Within DFT (PBEsol), TaZrTi2N4 (Pmm2) is found to have a density of states within about 0.2 eV of the Fermi level of 0.422 states/eV per atom, a shear modulus (Hill average) of 155.3 GPa, a Young's modulus (Hill average) of 396.7 GPa, a Poisson's ratio (Hill average) of 0.277, a longitudinal speed of sound in a polycrystal of 7.652 km/s and a transverse speed of sound in a polycrystal of 4.247 km/s.
MoNi2Al (P4/mmm) was studied in DFT (PBEsol), where its density of states within about 0.2 eV of the Fermi level equals 0.852 states/eV per atom, its shear modulus (Hill average) equals 98.78 GPa, its Young's modulus (Hill average) equals 256.9 GPa, its elastic constant C11 equals 340.0 GPa, its elastic constant C12 equals 129.6 GPa and its elastic constant C13 equals 182.4 GPa.
Within LAK, Ra2HgSeO6 (Fm-3m) is found to have a density of states within about 0.2 eV of the Fermi level of 0.550 states/eV per atom.
Within DFT (PBEsol), Ni2Ge2STe3 (R3m) is found to have a density of states within about 0.2 eV of the Fermi level of 0.441 states/eV per atom.
ordered AgGa1.5Al1.5 (R32) was studied in OFR2, where its density of states within about 0.2 eV of the Fermi level equals 0.329 states/eV per atom.
Within HSE12+SOC, LaPt4Zn2 (I4/mmm) is found to have a density of states within about 0.2 eV of the Fermi level of 0.361 states/eV per atom.
TiSnPtSe6 (P3m1) (+1.2% biaxial strain parallel to (0001)) was studied in rev-vdW-DF2, where its density of states within about 0.2 eV of the Fermi level equals 0.266 states/eV per atom, its energy relative to the unstrained cell equals 2.791 meV/atom and its mean in-plane stress, positive in tension equals 1.520 GPa.
Within WC, Pd2Cd3 (P-3m1) is found to have a density of states within about 0.2 eV of the Fermi level of 0.381 states/eV per atom.
Within DFT (PBEsol), L12 NbIr3 (+3% strain applied along the [111] axis) is found to have a density of states within about 0.2 eV of the Fermi level of 0.413 states/eV per atom, a mean Fermi velocity of 5.930 10⁵ m/s, an energy relative to the unstrained cell of 24.69 meV/atom and a uniaxial stress, positive in tension of 17.57 GPa.
Within HSE06 hybrid DFT, RuAl7 (P4/mmm) is found to have a density of states within about 0.2 eV of the Fermi level of 0.357 states/eV per atom.
Within vdW-DF, Sn3STe5 (P3m1) is found to have a density of states within about 0.2 eV of the Fermi level of 0.696 states/eV per atom.
Within HSE12s, Y2AgSi (Fm-3m) (at the lattice parameters of La2AgSi) is found to have a density of states within about 0.2 eV of the Fermi level of 0.733 states/eV per atom and a mean Fermi velocity of 4.113 10⁵ m/s.
Si2CGe (P3m1) (+2.4% biaxial strain parallel to (0001)) was studied in AM05, where its density of states within about 0.2 eV of the Fermi level equals 0.236 states/eV per atom, its mean Fermi velocity equals 4.672 10⁵ m/s, its Drude plasma energy (mean over directions) equals 3.215 eV, its Drude plasma energy (in the basal plane) equals 3.707 eV, its Drude plasma energy (along c) equals 1.878 eV and its resistivity times mean free path, ρλ (mean over directions) equals 25.23 10⁻¹⁶ Ω m².
Within HSEsol, ReB2-type ruthenium diboride (P63/mmc) is found to have a density of states within about 0.2 eV of the Fermi level of 0.196 states/eV per atom.
Pt3Sn (P63/mmc) (at the lattice parameters of Ni3Sn) was studied in WC (remark: doubtful), where its density of states within about 0.2 eV of the Fermi level equals 0.404 states/eV per atom.
CGe2Si5 (P3m1) was studied in DFT-LDA, where its density of states within about 0.2 eV of the Fermi level equals 0.072 states/eV per atom.
Within r2SCAN+SOC, V2AgGa (P4/mmm) is found to have a density of states within about 0.2 eV of the Fermi level of 0.864 states/eV per atom and a mean Fermi velocity of 3.302 10⁵ m/s.
Within r2SCAN+D3(BJ)-ATM, V2Al (Cmcm) is found to have a density of states within about 0.2 eV of the Fermi level of 0.807 states/eV per atom.
Sr2Li2SiGe (P4mm) was studied in HSE06 hybrid DFT, where its density of states within about 0.2 eV of the Fermi level equals 0.565 states/eV per atom.
Within WC, WFe3Si2 (P4/mmm) is found to have a density of states within about 0.2 eV of the Fermi level of 0.545 states/eV per atom.
Within r2SCAN+rVV10, B2 YIr (Pm-3m) (remark: doubtful) is found to have a density of states within about 0.2 eV of the Fermi level of 0.210 states/eV per atom, a mean Fermi velocity of 2.313 10⁵ m/s and a Drude plasma energy (mean over directions) of 3.175 eV.
Within DFT (PBEsol), Pb2HfNbO6 (R3m) is found to have a density of states within about 0.2 eV of the Fermi level of 0.431 states/eV per atom.
NiAu4Ag (P4/mmm) (shear strain of +4.5% between the [100] and [001] directions) was studied in AM05, where its density of states within about 0.2 eV of the Fermi level equals 0.485 states/eV per atom.
Within r2SCAN meta-GGA, SrZn2PtGe (I4mm) (at the lattice parameters of SrMg2PtGe) is found to have a density of states within about 0.2 eV of the Fermi level of 0.458 states/eV per atom, a Drude plasma energy (mean over directions) of 4.727 eV, a Drude plasma energy (in the basal plane) of 4.067 eV, a Drude plasma energy (along c) of 5.828 eV, a resistivity times mean free path, ρλ (mean over directions) of 15.68 10⁻¹⁶ Ω m² and a resistivity times mean free path, ρλ (in the basal plane) of 18.85 10⁻¹⁶ Ω m².
VZn3 (Pm-3m) was studied in DFT-LDA, where its density of states within about 0.2 eV of the Fermi level equals 0.450 states/eV per atom and its mean Fermi velocity equals 3.878 10⁵ m/s.
Within vdW-DF3-opt1, Cu3AgIn (Cm) (at 20 GPa) is found to have a density of states within about 0.2 eV of the Fermi level of 0.259 states/eV per atom.
Within r2SCAN meta-GGA, LaIr2Ga2 (I4/mmm) is found to have a density of states within about 0.2 eV of the Fermi level of 0.422 states/eV per atom, a shear modulus (Hill average) of 59.53 GPa, a Young's modulus (Hill average) of 154.5 GPa, an elastic constant C11 of 207.4 GPa, an elastic constant C12 of 99.83 GPa and an elastic constant C13 of 88.05 GPa.
Within r2SCAN meta-GGA, In4NAs2Bi (P3m1) is found to have a density of states within about 0.2 eV of the Fermi level of 0.165 states/eV per atom.
MnCo (Pm-3m) was studied in DFT (PBEsol), where its density of states within about 0.2 eV of the Fermi level equals 0.900 states/eV per atom, its mean Fermi velocity equals 3.222 10⁵ m/s, its spin polarisation near the Fermi level equals 81.13 % and its largest spin moment on one atom equals 2.732 μB.
Within vdW-DF-cx, HfTa2N (P4/nmm) is found to have a density of states within about 0.2 eV of the Fermi level of 0.648 states/eV per atom.
NiSiGe (Pmn21) (at the lattice parameters of PtSiGe) was studied in DFT-LDA, where its density of states within about 0.2 eV of the Fermi level equals 0.466 states/eV per atom.
Within HSE06 hybrid DFT, CoCuAl2 (Pmc21) is found to have a density of states within about 0.2 eV of the Fermi level of 0.270 states/eV per atom.